First-principles data

At the PW91 level, Ge2 Si1 Sn1 [P-4m2] shows an average volume per atom of 26 Å³ per atom.
According to DFT (PBEsol), beta-tritin tetranitride has an average volume per atom of 17 Å³ per atom.
According to DFT (PBEsol), Cd1 Mg1 O2 [P4/mmm] has an average volume per atom of 12 Å³ per atom.
At the SevenNet-l3i5 (machine-learned potential) level, Al2 O6 Sc1 Y1 [R3] shows an average volume per atom of 11 Å³ per atom.